Crystal, System, Method, Remark, Result
the reaction Mo(NH3)(CO)2* → Mo(CO)2* + NH3* on Mo/N-terminated β-Mo2N(001), -, harmonic transition-state theory on optB88-vdW//rev-vdW-DF2, the same calculation in rev-vdW-DF2 missed its lab check on barriers; the surface itself rearranges; the program warned about an electronic state, "log10 of the reverse rate coefficient in s⁻¹ per surface site at 300 °C, for unit coverages of the reacting species 3.6"
alpha-quartz O2Si, "(B_Si–Al_Si) defect complex, charge -1, spin 1/2, about C1 symmetry, nucleus: O with 1 B at 1.53 Å and 1 Al at 1.84 Å, with the most spin", r²SCAN on HSE06 geometries, "HSE06, which gave the structure, may spread the hole too far", oxygen-17 quadrupole coupling constant (QCC) -12.4 MHz; net unpaired spin inside the atomic Voronoi polyhedron 0.783 electrons